PBEsol predicts that InAl2B2N5 [Imm2] (-3% uniaxial strain along [001]) (remark: without LO-TO splitting) has an ω_max(Γ) of 943 cm⁻¹. r2SCAN gives Li2SiF6 [P-31m] (remark: without LO-TO splitting) an ω_max(Γ) of 704 cm⁻¹. HSE06 predicts that Ni2InSb [P-6m2] (remark: without LO-TO splitting) has an ω_max(Γ) of 262 cm⁻¹. PBEsol gives ZrNbCB [No. 123] (remark: without LO-TO splitting) an ω_max(Γ) of 619 cm⁻¹.